Simulation summary

With HSE06 on r2SCAN geometries, we obtain for the metal atom (of those within 4 Å) whose 1s level changes most at an O vacancy (charge +2) in amorphous In-Zn mixed oxide with a molar In-to-Zn ratio of 2:1 (remark: such values missed their lab check, which had only other elements; a learned potential made the glass; some sites include a lasting rearrangement of the glass) a site-averaged magnitude of C_Q for ¹¹⁵In (5 sites with In in that position) of 239 MHz, an unsigned quadrupolar coupling C_Q of the ¹¹⁵In nucleus, lowest value among 5 sites where the species is In of 178 MHz, a ¹¹⁵In quadrupole coupling e²qQ/h (C_Q), largest magnitude among 5 sites occupied by In of 367 MHz and a 1σ width of the distribution of indium-115 quadrupolar coupling (C_Q) magnitudes over 5 In sites of 74 MHz.
With LAK on r2SCAN geometries, we obtain for a metal with a share of the trapped electrons at interstitial H (charge -1; with two electrons trapped on metals) in amorphous In-Zn mixed oxide with a molar In-to-Zn ratio of 1:1 (remark: such values missed their lab check, which had only other elements; a learned potential made the glass; most sites may ionize in a larger cell; some sites aren't minima in HSE06; most sites include a lasting rearrangement of the glass; most sites are probably less stable than at charge +1) a site-averaged magnitude of C_Q for ¹¹⁵In (21 sites with In in that position) of 271 MHz, an unsigned quadrupolar coupling C_Q of the ¹¹⁵In nucleus, lowest value among 21 sites where the species is In of 115 MHz, a ¹¹⁵In quadrupole coupling e²qQ/h (C_Q), largest magnitude among 21 sites occupied by In of 438 MHz, a 1σ width of the distribution of indium-115 quadrupolar coupling (C_Q) magnitudes over 21 In sites of 91 MHz, a ¹¹⁵In C_Q magnitude (mean of the 6 sites with 3 O neighbors) of 336 MHz and a ¹¹⁵In C_Q magnitude (mean of the 10 sites with 4 O neighbors) of 259 MHz.
With r2SCAN meta-GGA, we obtain for the nearest metal to an H on metal at an O vacancy holding one H (charge +1) in amorphous-phase InGaZnO₄ (remark: such values missed their lab check, which had only other elements; a learned potential made the glass; some sites aren't minima in HSE06; some sites include a lasting rearrangement of the glass) a site-averaged magnitude of C_Q for ¹¹⁵In (9 sites with In in that position) of 257 MHz, an unsigned quadrupolar coupling C_Q of the ¹¹⁵In nucleus, lowest value among 9 sites where the species is In of 111 MHz, a ¹¹⁵In quadrupole coupling e²qQ/h (C_Q), largest magnitude among 9 sites occupied by In of 397 MHz, a 1σ width of the distribution of indium-115 quadrupolar coupling (C_Q) magnitudes over 9 In sites of 94 MHz, a size of the quadrupole coupling C_Q of ¹¹⁵In (mean over the 4 sites where it's bonded to 4 O and 1 H) of 296 MHz and a size of the quadrupole coupling C_Q of ¹¹⁵In (mean over the 4 sites where it's bonded to 5 O and 1 H) of 190 MHz.
Calculations on a metal with a share of the trapped electrons at an O vacancy (charge 0) in amorphous-phase In₂O₃ with HSE06 on r2SCAN geometries (remark: such values missed their lab check, which had only other elements; a learned potential made the glass; most sites may ionize in a larger cell; some sites aren't minima in HSE06; some sites include a lasting rearrangement of the glass) yield a ¹¹⁵In C_Q magnitude (mean of the 6 sites with 5 O neighbors) of 206 MHz.
Calculations on the nearest metal to an H on metal at an O vacancy holding one H (charge +1) in a-InGaZnO (In:Ga:Zn = 5:1:6) with LAK on r2SCAN geometries (remark: such values missed their lab check, which had only other elements; a learned potential made the glass) yield a site-averaged magnitude of C_Q for ¹¹⁵In (4 sites with In in that position) of 301 MHz, an unsigned quadrupolar coupling C_Q of the ¹¹⁵In nucleus, lowest value among 4 sites where the species is In of 196 MHz, a ¹¹⁵In quadrupole coupling e²qQ/h (C_Q), largest magnitude among 4 sites occupied by In of 426 MHz and a 1σ width of the distribution of indium-115 quadrupolar coupling (C_Q) magnitudes over 4 In sites of 110 MHz.
With r2SCAN meta-GGA, we obtain for a metal with a share of the trapped electrons at interstitial H (charge -1; with two electrons trapped on metals) in amorphous In-Ga-Zn oxide (In:Ga:Zn = 3:1:2) (remark: such values missed their lab check, which had only other elements; a learned potential made the glass; most sites may ionize in a larger cell; some sites aren't minima in HSE06; some sites include a lasting rearrangement of the glass; most sites are probably less stable than at charge +1) a site-averaged magnitude of C_Q for ¹¹⁵In (28 sites with In in that position) of 266 MHz, an unsigned quadrupolar coupling C_Q of the ¹¹⁵In nucleus, lowest value among 28 sites where the species is In of 93 MHz, a ¹¹⁵In quadrupole coupling e²qQ/h (C_Q), largest magnitude among 28 sites occupied by In of 419 MHz, a 1σ width of the distribution of indium-115 quadrupolar coupling (C_Q) magnitudes over 28 In sites of 89 MHz, a ¹¹⁵In C_Q magnitude (mean of the 10 sites with 3 O neighbors) of 334 MHz and a ¹¹⁵In C_Q magnitude (mean of the 12 sites with 4 O neighbors) of 263 MHz.
With HSE06 on r2SCAN geometries, we obtain for a metal with a share of the trapped electrons at an O vacancy holding one H (charge -1; with two electrons trapped on metals) in a-InGaZnO (In:Ga:Zn = 4:1:1) (remark: such values missed their lab check, which had only other elements; a learned potential made the glass; most sites may ionize in a larger cell; some sites aren't minima in HSE06; some sites include a lasting rearrangement of the glass; most sites are probably less stable than at charge +1) a ¹¹⁵In C_Q magnitude (mean of the 3 sites with 5 O neighbors) of 204 MHz.
Calculations on a metal with a share of the trapped electrons at an O vacancy holding one H (charge -1; with two electrons trapped on metals) in amorphous In-Zn mixed oxide with a molar In-to-Zn ratio of 1:2 with r2SCAN meta-GGA (remark: such values missed their lab check, which had only other elements; a learned potential made the glass; most sites may ionize in a larger cell; most sites are probably less stable than at charge +1) yield a site-averaged magnitude of C_Q for ¹¹⁵In (7 sites with In in that position) of 256 MHz, an unsigned quadrupolar coupling C_Q of the ¹¹⁵In nucleus, lowest value among 7 sites where the species is In of 219 MHz, a ¹¹⁵In quadrupole coupling e²qQ/h (C_Q), largest magnitude among 7 sites occupied by In of 276 MHz and a 1σ width of the distribution of indium-115 quadrupolar coupling (C_Q) magnitudes over 7 In sites of 21 MHz.
With HSE06 on r2SCAN geometries, we obtain for the nearest metal to an H on metal at an O vacancy holding two H (charge 0) in a-InGaZnO (In:Ga:Zn = 4:2:3) (remark: such values missed their lab check, which had only other elements; a learned potential made the glass) a site-averaged magnitude of C_Q for ¹¹⁵In (8 sites with In in that position) of 227 MHz, an unsigned quadrupolar coupling C_Q of the ¹¹⁵In nucleus, lowest value among 8 sites where the species is In of 77 MHz, a ¹¹⁵In quadrupole coupling e²qQ/h (C_Q), largest magnitude among 8 sites occupied by In of 319 MHz and a 1σ width of the distribution of indium-115 quadrupolar coupling (C_Q) magnitudes over 8 In sites of 84 MHz.
With HSE06 on r2SCAN geometries, we obtain for the metal atom (of those within 4 Å) whose 1s level changes most at interstitial H (charge +1) in a-InGaZnO (In:Ga:Zn = 3:2:1) (remark: such values missed their lab check, which had only other elements; a learned potential made the glass; some sites include a lasting rearrangement of the glass) a site-averaged magnitude of C_Q for ¹¹⁵In (4 sites with In in that position) of 293 MHz, an unsigned quadrupolar coupling C_Q of the ¹¹⁵In nucleus, lowest value among 4 sites where the species is In of 112 MHz, a ¹¹⁵In quadrupole coupling e²qQ/h (C_Q), largest magnitude among 4 sites occupied by In of 383 MHz and a 1σ width of the distribution of indium-115 quadrupolar coupling (C_Q) magnitudes over 4 In sites of 125 MHz.
Calculations on a metal with a share of the trapped electrons at an O vacancy (charge 0) in a-InGaZnO (In:Ga:Zn = 10:1:1) with LAK on r2SCAN geometries (remark: such values missed their lab check, which had only other elements; a learned potential made the glass; most sites may ionize in a larger cell; some sites include a lasting rearrangement of the glass) yield a ¹¹⁵In C_Q magnitude (mean of the 9 sites with 5 O neighbors) of 162 MHz.
Calculations on a metal with a share of the trapped electrons at interstitial H (charge -1; with two electrons trapped on metals) in amorphous In-Zn mixed oxide with a molar In-to-Zn ratio of 5:1 with r2SCAN meta-GGA (remark: such values missed their lab check, which had only other elements; a learned potential made the glass; most sites may ionize in a larger cell; most sites include a lasting rearrangement of the glass; most sites are probably less stable than at charge +1) yield a site-averaged magnitude of C_Q for ¹¹⁵In (13 sites with In in that position) of 250 MHz, an unsigned quadrupolar coupling C_Q of the ¹¹⁵In nucleus, lowest value among 13 sites where the species is In of 109 MHz, a ¹¹⁵In quadrupole coupling e²qQ/h (C_Q), largest magnitude among 13 sites occupied by In of 410 MHz, a 1σ width of the distribution of indium-115 quadrupolar coupling (C_Q) magnitudes over 13 In sites of 86 MHz, a ¹¹⁵In C_Q magnitude (mean of the 4 sites with 3 O neighbors) of 316 MHz and a ¹¹⁵In C_Q magnitude (mean of the 3 sites with 4 O neighbors) of 203 MHz.
With HSE06 on r2SCAN geometries, we obtain for a metal with a share of the trapped electrons at an O vacancy (charge 0) in amorphous In-Ga mixed oxide with a molar In-to-Ga ratio of 1:1 (remark: such values missed their lab check, which had only other elements; a learned potential made the glass; some sites may ionize in a larger cell; some sites aren't minima in HSE06; some sites include a lasting rearrangement of the glass) a site-averaged magnitude of C_Q for ¹¹⁵In (17 sites with In in that position) of 307 MHz, an unsigned quadrupolar coupling C_Q of the ¹¹⁵In nucleus, lowest value among 17 sites where the species is In of 172 MHz, a ¹¹⁵In quadrupole coupling e²qQ/h (C_Q), largest magnitude among 17 sites occupied by In of 432 MHz, a 1σ width of the distribution of indium-115 quadrupolar coupling (C_Q) magnitudes over 17 In sites of 69 MHz, a ¹¹⁵In C_Q magnitude (mean of the 12 sites with 4 O neighbors) of 306 MHz and a ¹¹⁵In C_Q magnitude (mean of the 3 sites with 5 O neighbors) of 289 MHz.
Calculations on a metal with a share of the trapped electrons at interstitial H (charge -1; with two electrons trapped on metals) in amorphous In-Ga-Zn oxide (In:Ga:Zn = 1:3:6) with r2SCAN meta-GGA (remark: such values missed their lab check, which had only other elements; a learned potential made the glass; some sites may ionize in a larger cell; some sites include a lasting rearrangement of the glass; most sites are probably less stable than at charge +1) yield a site-averaged magnitude of C_Q for ¹¹⁵In (11 sites with In in that position) of 273 MHz, an unsigned quadrupolar coupling C_Q of the ¹¹⁵In nucleus, lowest value among 11 sites where the species is In of 82 MHz, a ¹¹⁵In quadrupole coupling e²qQ/h (C_Q), largest magnitude among 11 sites occupied by In of 437 MHz and a 1σ width of the distribution of indium-115 quadrupolar coupling (C_Q) magnitudes over 11 In sites of 108 MHz.
Calculations on a metal with a share of the trapped electrons at an O vacancy holding one H (charge -1; with two electrons trapped on metals) in a-InGaZnO (In:Ga:Zn = 1:1:2) with HSE06 on r2SCAN geometries (remark: such values missed their lab check, which had only other elements; a learned potential made the glass; most sites may ionize in a larger cell; most sites include a lasting rearrangement of the glass; most sites are probably less stable than at charge +1) yield a site-averaged magnitude of C_Q for ¹¹⁵In (14 sites with In in that position) of 302 MHz, an unsigned quadrupolar coupling C_Q of the ¹¹⁵In nucleus, lowest value among 14 sites where the species is In of 146 MHz, a ¹¹⁵In quadrupole coupling e²qQ/h (C_Q), largest magnitude among 14 sites occupied by In of 487 MHz, a 1σ width of the distribution of indium-115 quadrupolar coupling (C_Q) magnitudes over 14 In sites of 108 MHz, a ¹¹⁵In C_Q magnitude (mean of the 3 sites with 3 O neighbors) of 365 MHz and a ¹¹⁵In C_Q magnitude (mean of the 9 sites with 4 O neighbors) of 315 MHz.
Calculations on the metal atom (of those within 4 Å) whose 1s level changes most at interstitial H (charge +1) in a-InGaZnO (In:Ga:Zn = 3:1:1) with LAK on r2SCAN geometries (remark: such values missed their lab check, which had only other elements; a learned potential made the glass; some sites include a lasting rearrangement of the glass) yield a site-averaged magnitude of C_Q for ¹¹⁵In (11 sites with In in that position) of 234 MHz, an unsigned quadrupolar coupling C_Q of the ¹¹⁵In nucleus, lowest value among 11 sites where the species is In of 150 MHz, a ¹¹⁵In quadrupole coupling e²qQ/h (C_Q), largest magnitude among 11 sites occupied by In of 309 MHz, a 1σ width of the distribution of indium-115 quadrupolar coupling (C_Q) magnitudes over 11 In sites of 63 MHz, a ¹¹⁵In C_Q magnitude (mean of the 4 sites with 5 O neighbors) of 237 MHz and a ¹¹⁵In C_Q magnitude (mean of the 6 sites with 6 O neighbors) of 222 MHz.
With LAK on r2SCAN geometries, we obtain for a metal with a share of the trapped electrons at interstitial H (charge -1; with two electrons trapped on metals) in amorphous In-Ga oxide (In:Ga = 3:1) (remark: such values missed their lab check, which had only other elements; a learned potential made the glass; most sites may ionize in a larger cell; some sites aren't minima in HSE06; some sites include a lasting rearrangement of the glass; most sites are probably less stable than at charge +1) a ¹¹⁵In C_Q magnitude (mean of the 7 sites with 5 O neighbors) of 198 MHz.
With HSE06 on r2SCAN geometries, we obtain for the metal atom (of those within 4 Å) whose 1s level changes most at interstitial H (charge +1) in a-InGaZnO (In:Ga:Zn = 2:1:1) (remark: such values missed their lab check, which had only other elements; a learned potential made the glass; some sites include a lasting rearrangement of the glass) a site-averaged magnitude of C_Q for ¹¹⁵In (17 sites with In in that position) of 268 MHz, an unsigned quadrupolar coupling C_Q of the ¹¹⁵In nucleus, lowest value among 17 sites where the species is In of 122 MHz, a ¹¹⁵In quadrupole coupling e²qQ/h (C_Q), largest magnitude among 17 sites occupied by In of 385 MHz, a 1σ width of the distribution of indium-115 quadrupolar coupling (C_Q) magnitudes over 17 In sites of 80 MHz, a ¹¹⁵In C_Q magnitude (mean of the 9 sites with 5 O neighbors) of 279 MHz and a ¹¹⁵In C_Q magnitude (mean of the 8 sites with 6 O neighbors) of 255 MHz.
Calculations on the metal atom (of those within 4 Å) whose 1s level changes most at an O vacancy (charge +2) in amorphous In-Ga-Zn oxide (In:Ga:Zn = 2:1:2) with LAK on r2SCAN geometries (remark: such values missed their lab check, which had only other elements; a learned potential made the glass; some sites include a lasting rearrangement of the glass) yield a site-averaged magnitude of C_Q for ¹¹⁵In (9 sites with In in that position) of 314 MHz, an unsigned quadrupolar coupling C_Q of the ¹¹⁵In nucleus, lowest value among 9 sites where the species is In of 218 MHz, a ¹¹⁵In quadrupole coupling e²qQ/h (C_Q), largest magnitude among 9 sites occupied by In of 623 MHz, a 1σ width of the distribution of indium-115 quadrupolar coupling (C_Q) magnitudes over 9 In sites of 126 MHz, a ¹¹⁵In C_Q magnitude (mean of the 3 sites with 4 O neighbors) of 381 MHz and a ¹¹⁵In C_Q magnitude (mean of the 4 sites with 5 O neighbors) of 284 MHz.
Calculations on a metal with a share of the trapped electrons at an O vacancy holding one H (charge -1; with two electrons trapped on metals) in amorphous In-Ga-Zn oxide (In:Ga:Zn = 5:1:3) with LAK on r2SCAN geometries (remark: such values missed their lab check, which had only other elements; a learned potential made the glass; most sites may ionize in a larger cell; most sites are probably less stable than at charge +1) yield a site-averaged magnitude of C_Q for ¹¹⁵In (10 sites with In in that position) of 267 MHz, an unsigned quadrupolar coupling C_Q of the ¹¹⁵In nucleus, lowest value among 10 sites where the species is In of 82 MHz, a ¹¹⁵In quadrupole coupling e²qQ/h (C_Q), largest magnitude among 10 sites occupied by In of 431 MHz, a 1σ width of the distribution of indium-115 quadrupolar coupling (C_Q) magnitudes over 10 In sites of 112 MHz, a ¹¹⁵In C_Q magnitude (mean of the 3 sites with 4 O neighbors) of 230 MHz and a ¹¹⁵In C_Q magnitude (mean of the 4 sites with 5 O neighbors) of 189 MHz.
Calculations on a metal with a share of the trapped electrons at an O vacancy holding one H (charge -1; with two electrons trapped on metals) in a-InGaZnO (In:Ga:Zn = 2:1:3) with LAK on r2SCAN geometries (remark: such values missed their lab check, which had only other elements; a learned potential made the glass; some sites may ionize in a larger cell; some sites include a lasting rearrangement of the glass; most sites are probably less stable than at charge +1) yield a site-averaged magnitude of C_Q for ¹¹⁵In (8 sites with In in that position) of 355 MHz, an unsigned quadrupolar coupling C_Q of the ¹¹⁵In nucleus, lowest value among 8 sites where the species is In of 223 MHz, a ¹¹⁵In quadrupole coupling e²qQ/h (C_Q), largest magnitude among 8 sites occupied by In of 571 MHz and a 1σ width of the distribution of indium-115 quadrupolar coupling (C_Q) magnitudes over 8 In sites of 122 MHz.